Computed values

Q: What does PBEsol give for randomly placed Ir atoms on Al sites in Al (Fm-3m) (2.9 per 100 lattice sites)?
A: The typical Ir–Ir nearest-neighbor distance is 4.34 Å, the typical separation of Ir from its nearest Al neighbour is 2.70 Å and the typical Al–Al nearest-neighbor distance is 2.79 Å.